DFT results

- PbMo4Re2Se8 in P-1: r2SCAN+rVV10 density 8.41 g/cm3, E$_{hull}$ (compound itself excluded from the hull) 42 meV/atom, cohesive energy 4.89 eV per atom
- lanthanum tungsten oxide (La$_2$WO$_6$) in P31c: r2SCANh calculated E$_g$^dir 4.40 eV, calculated fundamental gap including spin–orbit effects 4.26 eV, density 7.77 g/cm3, E$_{hull}$ (compound itself excluded from the hull) 87 meV/atom